Simulation summary

LAK on r2SCAN geometries gives an O atom (bonded to 2 In and 1 Ga; to 2 In, 1 Ga and 1 Zn without the defect; 3.22 Å from the defect) at an O vacancy holding one H (charge +1; as H on metal; the missing O was bonded to 1 In and 3 Zn; nearest metals Zn at 1.9 Å, Zn at 2.3 Å, In at 2.6 Å, Zn at 2.9 Å and Ga at 3.2 Å) in amorphous InGaZnO4 (cooled at 270 K/ps) (remark: such values missed their lab check; a learned potential made the glass; includes a lasting rearrangement of the glass) a quadrupole coupling C_Q of ¹⁷O of 2.29 MHz.